First-principles data

Calculations on cubic PbTe (100) on top of cubic ScPdSb (100) with r2SCAN+rVV10 with HSE06 band edges yield a ΔEv (PbTe relative to ScPdSb) of -1.11 eV and a ΔEc (PbTe relative to ScPdSb) of -1.13 eV.

With r2SCAN+rVV10 with HSE06 band edges, we obtain for tetragonal AgLaOS (001) on top of tetragonal SnO2 (110) a ΔEv (AgLaOS relative to SnO2) of 2.83 eV and a ΔEc (AgLaOS relative to SnO2) of 2.37 eV.

Calculations on Fm-3m Au(100) on I4/mcm KN3(001) with r2SCAN+rVV10 (remark: this method failed a lab check: work of separation) yield a separation work of 0.371 J/m².

Calculations on monoclinic HfO2 (10-1) on top of trigonal SrZn2P2 (10-11) with r2SCAN+rVV10 with HSE06 band edges yield a ΔEv (HfO2 relative to SrZn2P2) of -3.30 eV and a ΔEc (HfO2 relative to SrZn2P2) of 0.921 eV.

Calculations on P6/mmm TaB2(10-11) on Cmcm YGe(010), fit 4 with r2SCAN+rVV10 yield a separation work of 2.29 J/m², a closest atomic contact across the interface of 2.15 Å and a work function of TaB2 minus that of YGe of 0.0320 eV.

Calculations on Cd(0001) on Sr-ended SrHfO3(101) (orthorhombic perovskite structure) with r2SCAN+rVV10 with HSE06 band edges yield a φBn of 2.75 eV.

With r2SCAN+rVV10, we obtain for cubic ZrN (100) on a cubic Rb2PtCl6 (100) substrate a closest atomic contact across the interface of 2.79 Å and a potential step due to the interface dipole of -2.10 eV.

Calculations on Im-3m Na(100) on Pm-3m HoTl(100) with r2SCAN+rVV10 yield a separation work of 0.969 J/m², a closest atomic contact across the interface of 3.53 Å and a work function of Na minus that of HoTl of -0.847 eV.